{"compound": "Mg4As2N", "space_group": "I4/mmm", "method": "r²SCAN", "D(E) averaged from about 0.2 eV below to about 0.2 eV above EF [states/eV per atom]": 0.481, "VRH shear modulus G [GPa]": 35.00, "modulus of elasticity (Hill average) [GPa]": 91.84, "stiffness matrix element C11 [GPa]": 133.2, "stiffness matrix element C12 [GPa]": 53.44, "stiffness matrix element C13 [GPa]": 51.64}
{"compound": "UWN4", "space_group": "P4/mmm", "system": "+1.5% biaxial strain in the (001) plane", "method": "GGA-PBEsol", "D(E) averaged from about 0.2 eV below to about 0.2 eV above EF [states/eV per atom]": 0.463, "energy difference ΔE with respect to the unstrained lattice [meV per atom]": 9.667, "direction-averaged in-plane stress σip (positive for tension) [GPa]": 9.071}